Formula  Space group  Theory  Result
Sn$_{7}$PbSr$_{8}$K$_{8}$HCl$_{38}$F  No. 1  r²SCAN  bulk modulus 23 GPa
Al$_{6}$Rh$_{7}$Cr$_{46}$  No. 139  r²SCAN  density 7.04 g/cm³; energy above competing phases 50 meV/atom; cohesive energy 3.92 eV/atom; states at Fermi level 0.26 per eV per atom
Pb3ZnTi4O12  R3  r²SCAN  formation energy -2.50 eV/atom
Ta$_{2}$ZnO$_{6}$  No. 162  r²SCAN  formation energy -2.70 eV/atom